DFT results

According to DFT-r2SCAN, LaCuSi(202̄3) surface (P6₃/mmc, No. 194) has a surface energy σ of 1.21 J m⁻².

At the PBEsol, with HSE06's band energies level, Cu₂Al₂TeSe₃ (C2, No. 5) shows an acoustic scattering fraction of the p-type resistivity ρac/ρ (nearest 5%) of 5 %, a hole transport lifetime τtr of 65 fs, a full-matrix-element hole mobility along the axis where it is largest of 220 cm²/Vs, a p-type Seebeck coefficient magnitude predicted by that model for 10¹⁸ carriers/cm³ of 420 uV/K, a hole density-of-states effective mass (HSE06 bands) of 0.70 m_0 and a hole weighted mobility μw (mobility × DOS mass^(3/2)) of 88 cm²/Vs.

According to r²SCAN+U, KGdCuO₃ (C2/m, No. 12) has a modulus of elasticity in shear of 50 GPa and a Young's modulus of 125 GPa.

According to DFT-r2SCAN, HfMnGe (Pnma, No. 62) has a magnetic moment per atom of 0.00 μ_B/atom.

At the r²SCAN+rVV10 level, BaNiS2 (P4/nmm) shows a mass per unit volume of 4.93 g/cm^3, a formation energy with respect to competing phases of 18 meV atom⁻¹, an energy of cohesion of 4.78 eV/atom and a density of states at the Fermi level of 0.26 per eV per atom. Experimentally, it has a density of 4.93 g/cm³ (tetragonal, single crystal, from cell volume, X-ray).

According to DFT-r2SCAN, UZr₅C₆(101̄) surface (C2/m, No. 12) has a workfunction of 3.27 eV.

According to AMSET without the carriers' screening of phonons (r²SCAN's bands fitted to HSE06's, with spin-orbit coupling), MgBe₂Te₃ (Cc, No. 9) has a polar optical phonon (POP) fraction of intrinsic electron scattering at 900 K of 92 %, an AMSET n-type PF_best/PF_worst at 900 K and the optimal doping for the best axis of 1.4, a peak n-type thermoelectric power factor S²σ at 900 K along the most favorable axis, from AMSET of 20.4 μW/(cm K²), an electron conductivity σn at 900 K (10¹⁹ electrons/cm³, AMSET) of 44 S/cm and a μe (n = 10¹⁹ cm⁻³, 900 K, AMSET) of 27 cm²/Vs.

According to AMSET without the carriers' screening of phonons (r²SCAN's bands fitted to HSE06's, with spin-orbit coupling), lead orthoarsenate (P2₁/c, No. 14) has an AMSET-calculated electron mobility μe at 900 K of 0.0 cm²/Vs, an AMSET power factor at 900 K and optimal electron doping of 1.7 μW/(cm K²), a S (AMSET, ne = 10¹⁹ cm⁻³, T = 900 K) of -587 uV/K, a zT_max (n-type, 900 K, assumed κ_lat) of 0.15, an electron mobility μe at 900 K along the second-highest-mobility axis (AMSET) of 0.0 cm²/Vs and an inverse electron lifetime due to polar phonons in the impurity-free crystal at 900 K of 1613.0 per ps.

According to anisotropic Eliashberg theory in r²SCAN, Sc₃SiS₂ (Immm, No. 71) has an anisotropic Eliashberg Tc (r2SCAN, with any spin-orbit correction) of 0.0 K.

According to DFT-HSE06, CuCd₂GaS₄ (I4̄, No. 82) has a V/N of 22.0 Å³/atom.

At the a fit to the RPA's screening (on r²SCAN's bands) level, chalcopyrite zinc tin diarsenide (I4̄2d, No. 122) shows an inverse screening length of 1.18 Å⁻¹.

According to DFT-r2SCAN, Sc4As3Se (Cmmm) has a minimum over directions of the phonon-limited resistivity ρ at 300 K (r2SCAN, with SOC correction if any) of 16.33 μΩ·cm.